Simulation summary

r2SCAN shifted to the HSE06 gap predicts that sodium silver mercury chloride (Na3Ag3HgCl8) in R-3m, No. 166 has a long-wavelength limit of the optical refractive index n_∞ of 1.81, a high-frequency dielectric constant ε_∞ of 3.29, a refractive index at 589 nm of 1.85, a birefringence in the long-wavelength limit of 0.010, a refractive-index anisotropy at 589 nm of 0.012 and a V-number of 33. r2SCAN+rVV10 shifted to the HSE06 gap gives Cs2ReBr4Cl2 in C2/m a long-wavelength limit of the optical refractive index n_∞ of 1.94, a high-frequency dielectric constant ε_∞ of 3.77, a refractive index at 589 nm of 2.02, a birefringence in the long-wavelength limit of 0.082, a refractive-index anisotropy at 589 nm of 0.110 and a V-number of 13. r2SCAN shifted to the HSE06 gap with spin–orbit coupling predicts that RbNa3Ag2Bi2 intermetallic in Pm, No. 6 has a long-wavelength limit of the optical refractive index n_∞ of 3.55, a high-frequency dielectric constant ε_∞ of 12.6, a refractive index at 589 nm of 3.63, a birefringence in the long-wavelength limit of 0.873, a refractive-index anisotropy at 589 nm of 1.379 and a threshold energy for direct absorption of 1 per micrometer of 0.66 eV. r2SCAN shifted to the HSE06 gap gives La2BiAsO6 in Cmc21, No. 36 a long-wavelength limit of the optical refractive index n_∞ of 2.08, a high-frequency dielectric constant ε_∞ of 4.31, a refractive index at 589 nm of 2.13, a birefringence in the long-wavelength limit of 0.047, a refractive-index anisotropy at 589 nm of 0.051 and a V-number of 25. r2SCAN shifted to the HSE06 gap predicts that Cd2RhNpO8 in Cmmm has a long-wavelength limit of the optical refractive index n_∞ of 2.58, a high-frequency dielectric constant ε_∞ of 6.66, a refractive index at 589 nm of 2.99, a birefringence in the long-wavelength limit of 0.741, a refractive-index anisotropy at 589 nm of 1.153 and a threshold energy for direct absorption of 1 per micrometer of 2.12 eV. r2SCAN+rVV10 shifted to the HSE06 gap gives potassium sodium plutonium chloride (K2NaPuCl6) in P21/c, No. 14 a long-wavelength limit of the optical refractive index n_∞ of 1.61, a high-frequency dielectric constant ε_∞ of 2.58, a refractive index at 589 nm of 1.62, a birefringence in the long-wavelength limit of 0.003, a refractive-index anisotropy at 589 nm of 0.004 and a V-number of 56. r2SCAN+U+rVV10 shifted to the HSE06 gap predicts that CsNiSbCl6 in P312, No. 149 has a long-wavelength limit of the optical refractive index n_∞ of 1.84, a high-frequency dielectric constant ε_∞ of 3.38, a refractive index at 589 nm of 1.89, a birefringence in the long-wavelength limit of 0.043, a refractive-index anisotropy at 589 nm of 0.048 and a V-number of 20. r2SCAN+rVV10 shifted to the HSE06 gap gives C15H13Cl4N3Zn in Imm2, No. 44 a long-wavelength limit of the optical refractive index n_∞ of 1.80, a high-frequency dielectric constant ε_∞ of 3.22, a refractive index at 589 nm of 1.86, a birefringence in the long-wavelength limit of 0.385, a refractive-index anisotropy at 589 nm of 0.457 and a V-number of 16. r2SCAN+rVV10 shifted to the HSE06 gap gives silver tin selenide (Ag2SnSe3) in Fdd2, No. 43 a long-wavelength limit of the optical refractive index n_∞ of 2.92, a high-frequency dielectric constant ε_∞ of 8.54, a refractive index at 589 nm of 3.58, a birefringence in the long-wavelength limit of 0.104, a refractive-index anisotropy at 589 nm of 0.189 and a threshold energy for direct absorption of 1 per micrometer of 1.39 eV. r2SCAN+rVV10 shifted to the HSE06 gap predicts that C14H10ClN3S2 in P21, No. 4 has a long-wavelength limit of the optical refractive index n_∞ of 1.87, a high-frequency dielectric constant ε_∞ of 3.50, a refractive index at 589 nm of 1.94, a birefringence in the long-wavelength limit of 0.184, a refractive-index anisotropy at 589 nm of 0.210 and a V-number of 18. r2SCAN+U shifted to the HSE06 gap gives KWO(P2O7) in P21/c, No. 14 a long-wavelength limit of the optical refractive index n_∞ of 1.71, a high-frequency dielectric constant ε_∞ of 2.92, a refractive index at 589 nm of 1.74, a birefringence in the long-wavelength limit of 0.100, a refractive-index anisotropy at 589 nm of 0.109 and a V-number of 35. r2SCAN+U shifted to the HSE06 gap gives AgFe(SeO4)2 in C2/m, No. 12 a long-wavelength limit of the optical refractive index n_∞ of 1.92, a high-frequency dielectric constant ε_∞ of 3.68, a refractive index at 589 nm of 2.01, a birefringence in the long-wavelength limit of 0.076, a refractive-index anisotropy at 589 nm of 0.121 and a threshold energy for direct absorption of 1 per micrometer of 2.56 eV. r2SCAN shifted to the HSE06 gap with spin–orbit coupling gives Cs4PoSe in P4/mmm, No. 123 a long-wavelength limit of the optical refractive index n_∞ of 1.97, a high-frequency dielectric constant ε_∞ of 3.87, a refractive index at 589 nm of 2.18, a birefringence in the long-wavelength limit of 0.015, a refractive-index anisotropy at 589 nm of 0.057 and a threshold energy for direct absorption of 1 per micrometer of 2.24 eV. r2SCAN shifted to the HSE06 gap gives PbCuSF in P4/nmm, No. 129 a long-wavelength limit of the optical refractive index n_∞ of 2.79, a high-frequency dielectric constant ε_∞ of 7.76, a refractive index at 589 nm of 3.20, a birefringence in the long-wavelength limit of 0.296, a refractive-index anisotropy at 589 nm of 0.583 and a threshold energy for direct absorption of 1 per micrometer of 2.30 eV. r2SCAN+rVV10 shifted to the HSE06 gap gives C8H21Cl2NOPdS2 in P-1, No. 2 a long-wavelength limit of the optical refractive index n_∞ of 1.75, a high-frequency dielectric constant ε_∞ of 3.07, a refractive index at 589 nm of 1.79, a birefringence in the long-wavelength limit of 0.111, a refractive-index anisotropy at 589 nm of 0.145 and a V-number of 27. r2SCAN+rVV10 shifted to the HSE06 gap gives NbP2S6 in P1 a long-wavelength limit of the optical refractive index n_∞ of 2.79, a high-frequency dielectric constant ε_∞ of 7.78, a refractive index at 589 nm of 2.87, a birefringence in the long-wavelength limit of 0.344, a refractive-index anisotropy at 589 nm of 0.415 and a threshold energy for direct absorption of 1 per micrometer of 1.34 eV.